Calculated properties

Formula & Symmetry & Theory & Reflectance at 589 nm [%] & Refractive index at 589 nm & Extinction coefficient at 589 nm & Refractive index at 193 nm & Extinction coefficient at 193 nm \\
\hline
ZnSnPb$_2$Te$_4$ & P4/mmm & DFT (PBEsol) & 67.29 & 4.129 & 4.918 & 1.282 & 1.872 \\
TaCo3Al2 & P4/mmm & DFT-LDA & 54.51 & 3.147 & 3.237 & 1.749 & 2.387 \\